Q: What does r²SCAN + SOC give for mobile electrons in lithium amidoborane (LiBNH5) (Pbca, no. 61)?
A: The 900 K Seebeck coefficient when doped to 1e+18 carriers per cubic centimeter is -572 μV K⁻¹, the 900 K Seebeck coefficient when doped to 1e+19 carriers per cubic centimeter is -375 μV K⁻¹ and the 900 K Seebeck coefficient when doped to 1e+20 carriers per cubic centimeter is -187 μV K⁻¹.